Simulation summary

[ωB97M-V/SMD//B3LYP-D4] process HF + Si(OH)(OSiH3)3 → SiH3(OH) + SiF(OH)(OSiH3)2 in the aqueous phase, undissociated molecules at 1 mol/L in pure water, no explicit solvent (remark: checked against only a few measurements; the continuum hydrates HF too weakly): reaction Gibbs energy ΔrG at 25 °C = -27.0 kJ mol⁻¹, reaction energy (electronic, no ZPE or thermal corrections) = -20.9 kJ mol⁻¹
[LC-ωPBE-D3(BJ)/SMD//B3LYP-D4] process Si(OH)3(NHBH2) + H2O → BH2(NH2) + Si(OH)4 in the aqueous phase, undissociated molecules at 1 mol/L in pure water, no explicit solvent (remark: checked against only a few measurements): reaction Gibbs energy ΔrG at 25 °C = -55.7 kJ mol⁻¹
[DLPNO-CCSD(T)/CBS//B3LYP-D4 plus ωB97M-V/SMD solvation] aqueous-phase reaction between NH2OH and Mo(O)2(OH)(OMo(O)2(OH)) producing Mo(O)2(OH)(ONH2) and Mo(O)2(OH)2, undissociated molecules at 1 mol/L in pure water, no explicit solvent (remark: checked against only a few measurements): reaction Gibbs energy ΔrG at 25 °C = -16.1 kJ mol⁻¹
[ωB97M-V/C-PCM//B3LYP-D4] transformation of Hf(OH)3(OHf(OH)3) into S(O)2(OH)(OHf(OH)3) by aqueous H2SO4 with Hf(OH)4 as the by-product, undissociated molecules at 1 mol/L in pure water, no explicit solvent (remark: checked against only a few measurements): reaction Gibbs energy ΔrG at 25 °C = 9.6 kJ mol⁻¹
[PBE0-D3(BJ)/SMD//B3LYP-D4] process Br2 + Te(GeH3)(GeH2OH) → TeBr(GeH3) + GeH2Br(OH) in the aqueous phase, undissociated molecules at 1 mol/L in pure water, no explicit solvent (remark: checked against only a few measurements): reaction Gibbs energy ΔrG at 25 °C = -145.3 kJ mol⁻¹
[DLPNO-CCSD(T)/CBS//B3LYP-D4 plus ωB97M-V/SMD solvation] process CH3C(O)OOH + SiH(OH)3 → CH3COOH + Si(OH)4 in the aqueous phase, undissociated molecules at 1 mol/L in pure water, no explicit solvent (remark: checked against only a few measurements): reaction Gibbs energy ΔrG at 25 °C = -458.6 kJ mol⁻¹
[DLPNO-CCSD(T)/CBS//B3LYP-D4 plus ωB97M-V/SMD solvation] process H2O + SiH(SiH3)(OSiH3)2 → Si(OH)(SiH3)(OSiH3)2 + H2 in the aqueous phase, undissociated molecules at 1 mol/L in pure water, no explicit solvent (remark: checked against only a few measurements): reaction Gibbs energy ΔrG at 25 °C = -90.1 kJ mol⁻¹
[ωB97M-V/SMD//B3LYP-D4] the aqueous reaction SiF2(OH)(CH3) + H2O → CH4 + SiF2(OH)2, undissociated molecules at 1 mol/L in pure water, no explicit solvent (remark: checked against only a few measurements): reaction Gibbs energy ΔrG at 25 °C = -88.0 kJ mol⁻¹, reaction energy (electronic, no ZPE or thermal corrections) = -77.3 kJ mol⁻¹
[PBE0-D3(BJ)/SMD//B3LYP-D4] aqueous-phase reaction between HCl and Sn(OH)3(OSn(OH)3) producing SnCl(OH)3 and Sn(OH)4, undissociated molecules at 1 mol/L in pure water, no explicit solvent (remark: checked against only a few measurements): reaction Gibbs energy ΔrG at 25 °C = -70.0 kJ mol⁻¹
[r2SCAN-D4/SMD//B3LYP-D4] process H2O2 + GeH3(OH) → H2O + GeH3(OOH) in the aqueous phase, undissociated molecules at 1 mol/L in pure water, no explicit solvent (remark: checked against only a few measurements): reaction Gibbs energy ΔrG at 25 °C = 4.8 kJ mol⁻¹
[r2SCAN-D4/SMD//B3LYP-D4] the aqueous reaction HCl + Zr(OH)3(OZr(OH)3) → ZrCl(OH)3 + Zr(OH)4, undissociated molecules at 1 mol/L in pure water, no explicit solvent (remark: checked against only a few measurements): reaction Gibbs energy ΔrG at 25 °C = -36.4 kJ mol⁻¹
[PBE0-D3(BJ)/SMD//B3LYP-D4] reaction HF + Y(OH)2(OHf(OH)3)(H2O) → HfF(OH)3 + Y(OH)3(H2O) in water, undissociated molecules at 1 mol/L in pure water, no explicit solvent (remark: checked against only a few measurements; the continuum hydrates HF too weakly): reaction Gibbs energy ΔrG at 25 °C = -38.6 kJ mol⁻¹
[DLPNO-CCSD(T)/CBS//B3LYP-D4 plus ωB97M-V/SMD solvation] process Si(OH)2(OSiH3)(CH2CH3) + HF → SiF(OH)2(CH2CH3) + SiH3(OH) in the aqueous phase, undissociated molecules at 1 mol/L in pure water, no explicit solvent (remark: checked against only a few measurements; the continuum hydrates HF too weakly): reaction Gibbs energy ΔrG at 25 °C = -29.9 kJ mol⁻¹
[LC-ωPBE-D3(BJ)/SMD//B3LYP-D4] aqueous reaction H2O + [PH(O)2(OPH(O)(OH))]⁻ → PH(O)(OH)2 + [PH(O)2(OH)]⁻, undissociated molecules at 1 mol/L in pure water, no explicit solvent (remark: checked against only a few measurements): reaction Gibbs energy ΔrG at 25 °C = 0.1 kJ mol⁻¹
[PBE0-D3(BJ)/SMD//B3LYP-D4] the aqueous reaction H2O2 + GeH3(GeH3) → H2O + GeH2(OH)(GeH3), undissociated molecules at 1 mol/L in pure water, no explicit solvent (remark: checked against only a few measurements): reaction Gibbs energy ΔrG at 25 °C = -348.7 kJ mol⁻¹
[ωB97M-V/C-PCM//B3LYP-D4] process HF + SiF2(GeH3)2 → SiF3(GeH3) + GeH4 in the aqueous phase, undissociated molecules at 1 mol/L in pure water, no explicit solvent (remark: checked against only a few measurements): reaction Gibbs energy ΔrG at 25 °C = -141.5 kJ mol⁻¹
[LC-ωPBE-D3(BJ)/SMD//B3LYP-D4] reaction H2O + Zn(OH)(OIn(OH)2(H2O))(H2O)2 → In(OH)3(H2O) + Zn(OH)2(H2O)2 in water, undissociated molecules at 1 mol/L in pure water, no explicit solvent (remark: checked against only a few measurements): reaction Gibbs energy ΔrG at 25 °C = 61.2 kJ mol⁻¹
[ωB97M-V/SMD//B3LYP-D4] aqueous reaction CH6O6Si4 (SMILES C[Si]12O[SiH]3O[SiH](O[SiH](O3)O1)O2) + HF → CH7FO6Si4 (SMILES C[Si]1(F)O[SiH]2O[SiH](O)O[SiH](O2)O1), undissociated molecules at 1 mol/L in pure water, no explicit solvent (remark: checked against only a few measurements; the continuum hydrates HF too weakly): reaction Gibbs energy ΔrG at 25 °C = -74.3 kJ mol⁻¹, reaction energy (electronic, no ZPE or thermal corrections) = -106.9 kJ mol⁻¹
[ωB97M-V/C-PCM//B3LYP-D4] process HF + GeHF(SiH3)2 → GeHF2(SiH3) + SiH4 in the aqueous phase, undissociated molecules at 1 mol/L in pure water, no explicit solvent (remark: checked against only a few measurements): reaction Gibbs energy ΔrG at 25 °C = -55.7 kJ mol⁻¹
[r2SCAN-D4/SMD//B3LYP-D4] process Si(CH3)(OSiH3)3 + S(O)2(OH)(OOH) → Si(OCH3)(OSiH3)3 + H2SO4 in the aqueous phase, undissociated molecules at 1 mol/L in pure water, no explicit solvent (remark: checked against only a few measurements): reaction Gibbs energy ΔrG at 25 °C = -333.4 kJ mol⁻¹
[ωB97M-V/SMD//B3LYP-D4] aqueous reaction H2SO4 + Si(OH)3(OSiF(OH)2) → SiF(OH)2(OS(O)2(OH)) + Si(OH)4, undissociated molecules at 1 mol/L in pure water, no explicit solvent (remark: checked against only a few measurements): reaction Gibbs energy ΔrG at 25 °C = 27.6 kJ mol⁻¹, reaction energy (electronic, no ZPE or thermal corrections) = 28.4 kJ mol⁻¹
[PBE0-D3(BJ)/SMD//B3LYP-D4] process HF + GeH2(SiH3)2 → GeHF(SiH3)2 + H2 in the aqueous phase, undissociated molecules at 1 mol/L in pure water, no explicit solvent (remark: checked against only a few measurements; the continuum hydrates HF too weakly): reaction Gibbs energy ΔrG at 25 °C = -12.3 kJ mol⁻¹
[LC-ωPBE-D3(BJ)/SMD//B3LYP-D4] the aqueous reaction SiF(SiH3)3 + H2O → HF + Si(OH)(SiH3)3, undissociated molecules at 1 mol/L in pure water, no explicit solvent (remark: checked against only a few measurements; the continuum hydrates HF too weakly): reaction Gibbs energy ΔrG at 25 °C = 29.7 kJ mol⁻¹
[r2SCAN-D4/SMD//B3LYP-D4] process H2O + GeH(OH)2(GeH3) → H2 + Ge(OH)3(GeH3) in the aqueous phase, undissociated molecules at 1 mol/L in pure water, no explicit solvent (remark: checked against only a few measurements): reaction Gibbs energy ΔrG at 25 °C = -33.1 kJ mol⁻¹
[ωB97M-V/SMD//B3LYP-D4] aqueous reaction HF + H8Si4 (SMILES [SiH2]1[SiH2][SiH2][SiH2]1) → SiH2F(SiH2SiH2SiH3), undissociated molecules at 1 mol/L in pure water, no explicit solvent (remark: checked against only a few measurements; the continuum hydrates HF too weakly): reaction Gibbs energy ΔrG at 25 °C = -128.6 kJ mol⁻¹, reaction energy (electronic, no ZPE or thermal corrections) = -157.4 kJ mol⁻¹
[ωB97M-V/SMD//B3LYP-D4] process CH3C(O)OOH + SiHF3 → CH3COOH + SiF3(OH) in the aqueous phase, undissociated molecules at 1 mol/L in pure water, no explicit solvent (remark: checked against only a few measurements): reaction Gibbs energy ΔrG at 25 °C = -445.8 kJ mol⁻¹, reaction energy (electronic, no ZPE or thermal corrections) = -453.1 kJ mol⁻¹
[ωB97M-V/C-PCM//B3LYP-D4] process CH3C(O)OOH + GeH2(OH)(GeH3) → CH3COOH + GeH(OH)2(GeH3) in the aqueous phase, undissociated molecules at 1 mol/L in pure water, no explicit solvent (remark: checked against only a few measurements): reaction Gibbs energy ΔrG at 25 °C = -372.1 kJ mol⁻¹
[DLPNO-CCSD(T)/CBS//B3LYP-D4 plus ωB97M-V/SMD solvation] process CH3C(O)OOH + SiH(OH)(SiH3)(SnH3) → CH3COOH + Si(OH)2(SiH3)(SnH3) in the aqueous phase, undissociated molecules at 1 mol/L in pure water, no explicit solvent (remark: checked against only a few measurements): reaction Gibbs energy ΔrG at 25 °C = -442.7 kJ mol⁻¹
[ωB97M-V/SMD//B3LYP-D4] aqueous reaction H3PO4 + Al(OH)2(NHAl(OH)2(H2O))(H2O) → P(O)(OH)2(OAl(OH)2(H2O)) + Al(OH)2(NH2)(H2O), undissociated molecules at 1 mol/L in pure water, no explicit solvent (remark: checked against only a few measurements): reaction Gibbs energy ΔrG at 25 °C = -73.1 kJ mol⁻¹, reaction energy (electronic, no ZPE or thermal corrections) = -74.7 kJ mol⁻¹
[r2SCAN-D4/SMD//B3LYP-D4] the aqueous reaction Si(OH)(CH3)2(OSi(OH)3) + H3PO4 → Si(OH)(CH3)2(OP(O)(OH)2) + Si(OH)4, undissociated molecules at 1 mol/L in pure water, no explicit solvent (remark: checked against only a few measurements): reaction Gibbs energy ΔrG at 25 °C = 1.4 kJ mol⁻¹
[LC-ωPBE-D3(BJ)/SMD//B3LYP-D4] aqueous reaction Si(NH2)3(N(CH3)2) + H3PO4 → CH3(NHCH3) + Si(NH2)3(OP(O)(OH)2), undissociated molecules at 1 mol/L in pure water, no explicit solvent (remark: checked against only a few measurements): reaction Gibbs energy ΔrG at 25 °C = -107.4 kJ mol⁻¹
[LC-ωPBE-D3(BJ)/SMD//B3LYP-D4] aqueous-phase reaction between H2O2 and Zr(OH)3(OZr(OH)3) producing Zr(OH)3(OOH) and Zr(OH)4, undissociated molecules at 1 mol/L in pure water, no explicit solvent (remark: checked against only a few measurements): reaction Gibbs energy ΔrG at 25 °C = 5.1 kJ mol⁻¹